{"compound": "amorphous In-Ga oxide (In:Ga = 1:1)", "system": "O atom (neighbours Ga at 1.84 Å (which has 4 O), Ga at 1.86 Å (4 O), In at 2.16 Å (5 O); 3.61 Å from the defect) at an O vacancy (charge +2; the missing O was bonded to 1 In and 2 Ga; nearest metals Ga at 1.8 Å, In at 1.9 Å, Ga at 2.9 Å, Ga at 3.2 Å and In at 3.7 Å), 1 eV broadening, energy scale calibrated to ZnO's measured peak", "method": "LAK with a full core hole on r²SCAN geometries", "remark": "not checked against measurements; a learned potential made the glass", "X-ray absorption cross-section σ at O K-edge peak 1 of 3 [Mb]": 1.22, "O K-edge XANES peak height (absolute cross section, 2nd of 3 peaks) [Mb]": 0.68, "maximum cross-section of the 3rd of 3 peaks in the O K-edge absorption spectrum [Mb]": 0.44}